Simulation summary

Heusler FeCo<sub>2</sub>Ga
functional: DFT (LDA)
density of states N(E) averaged over approximately E<sub>F</sub> ± 0.4 eV: 0.705 states/eV per atom
near-E<sub>F</sub> spin polarization: -34.07 %
highest spin moment of any atom: 2.668 Bohr magnetons

cobalt(II) fluorosulfate (P-3), 2D sheet, 2L
functional: rVV10
cleavage energy E<sub>cl</sub>: 0.22 J/m2

Zr<sub>4</sub>FeAg, thin (110)-oriented layer, t ≈ 9 Å, outermost Zr atoms replaced with Ti
functional: hybrid DFT (HSE06)
calculated band gap: 0.00 eV

NbWGeSi<sub>3</sub> (P4mm), neutral missing W atom (VW), supercell size: 24 atoms
functional: HISS
density of states N(E) averaged over approximately E<sub>F</sub> ± 0.4 eV: 0.232 states/eV per atom

Fe<sub>3</sub>Co (I4/mmm), neutral missing Fe atom (VFe) (site 2 of 3), supercell size: 32 atoms
functional: r²SCAN+rVV10
density of states N(E) averaged over approximately E<sub>F</sub> ± 0.4 eV: 0.477 states/eV per atom
near-E<sub>F</sub> spin polarization: -45.97 %
total spin magnetic moment of the cell: 76.04 Bohr magnetons
highest spin moment of any atom: 2.921 Bohr magnetons

CaInVF<sub>6</sub> (P312), neutral interstitial H atom (H<sub>i</sub>), 27-atom cell, chemical potentials of the pure elements
functional: DFT (r2SCAN)
remark: doubtful: it includes the strain energy of another functional's geometry
formation enthalpy: 1.64 eV

Hf<sub>3</sub>Co<sub>2</sub>Au<sub>3</sub> (P-62m)
functional: HSE12s
density of states N(E) averaged over approximately E<sub>F</sub> ± 0.2 eV: 0.406 states/eV per atom

Ba<sub>6</sub>Zn<sub>2</sub>HgIn<sub>3</sub> (Immm)
functional: optB88-vdW
density of states N(E) averaged over approximately E<sub>F</sub> ± 0.4 eV: 0.720 states/eV per atom

Pt<sub>3</sub>TeSe<sub>5</sub> (R3), 2D sheet, 2L
functional: HSE06+D3(BJ)
calculated minimum vertical band gap: 0.883 eV

TiTaNi<sub>2</sub>Si<sub>2</sub> (Amm2), (010) face, 5.9 Å slab
functional: MVS
E<sub>vac</sub> − E<sub>F</sub>: 4.54 eV

La<sub>3</sub>Mn<sub>2</sub>Sb<sub>3</sub>O<sub>14</sub> (R-3m), substitutional Bi on the Mn site (BiMn) (8-fold site), 1/4 substitution
functional: DFT-PBEsol
remark: doubtful: the moment doesn't fit the electron count, so bands are partly filled on this k-mesh
calculated widest band gap in the vicinity of the Fermi level: 0.564 eV
calculated energy gap between occupied and unoccupied states: 0.000 eV

BiSb<sub>2</sub>As<sub>5</sub>Te<sub>6</sub> (Pm)
functional: PBEsol+D3(BJ)
remark: doubtful: it includes the strain energy of another functional's geometry
mixing energy relative to Bi<sub>3</sub>As<sub>5</sub>Te<sub>6</sub> and Sb<sub>3</sub>As<sub>5</sub>Te<sub>6</sub> in the Pm structure: 1.985 meV atom⁻¹

SrSnGeO<sub>5</sub> (C2/c), neutral interstitial H atom (H<sub>i</sub>), 32-atom cell, chemical potentials of the pure elements
functional: DFT-PBEsol
formation enthalpy: 1.13 eV

La<sub>2</sub>CoRh<sub>3</sub>Pt<sub>6</sub> (C2/m)
functional: DFT-PBEsol
remark: not the ground state
incompressibility: 192 GPa

Cs<sub>2</sub>In<sub>2</sub>As<sub>2</sub>O (C2/m), (010) face, 4.3 Å slab
functional: hybrid DFT (HSE06)
nearest-neighbor distance averaged over all atoms: 2.471 Å
vertical distance between the film's topmost and bottommost nuclei: 4.084 Å
closest atom–atom distance: 2.051 Å

YNiAl3 (Pnma), (010) surface, 4.0 Å film
functional: DFT (r2SCAN)
surface energy σ: 1.58 J/m2